Computed values

1. cubic SnCuSb (F-43m), (110) surface plane, slab thickness = 9.1 Å: HISS calculated energy gap 0.00 eV
2. tetragonal FeMnYSi₂ (I-4m2), (100) surface plane, slab thickness = 5.8 Å: DFT-HSE06 calculated energy gap 0.00 eV